compound; symmetry; system; functional; median free path (heat carriers) [nm]; median speed (heat carriers) [km/s]; median lifetime (heat carriers) [ps]
NiAl2Cl8; C2/c; at 300 K; r2SCAN+U+rVV10; 10; 1.9; 5.1
V5S8; C2/m; calculated at 300 K; r²SCAN; 46; 3.4; 12